PET-MAD-S 1.6 (machine-learned potential) gives ordered Ge0.9Sn0.1 [R3m, rhombohedral] a heat of formation of 0.0 eV atom⁻¹.